First-principles data

r²SCAN+rVV10 run on NH2 adsorbed on bare tetragonal SrTiO3(001) with TiO2 termination, molecular adsorption, coverage 0.83 nm⁻² (remark: the real surface's reconstruction is left out) finished: shortest N(adsorbate)-Ti(surface) bond length = 2.12 Å, largest Δd(N-H) on adsorption = -0.010 Å